First-principles data

At the r2SCAN meta-GGA level, orthorhombic NbPdPt$_{2}$ [Pmmn] shows a mean Bader basin volume (Nb) of 11.9 Å³, a mean Bader basin volume (Pd) of 14.8 Å³ and a mean Bader basin volume (Pt) of 17.6 Å³.

According to r2SCAN meta-GGA, KNaTa2O6 [P4/mmm] has a distance to the next valence band of 0.00 eV.